Ag5Al9Ca6Pd (Cm), close pair | DFT (r2SCAN) (remark: doubtful) | pair interaction energy (negative = attractive): -0.129 eV
Ga8RhSe7 (C2/m), close pair | WC (remark: doubtful: it includes the strain energy of another functional's geometry) | pair interaction energy (negative = attractive): -1.467 eV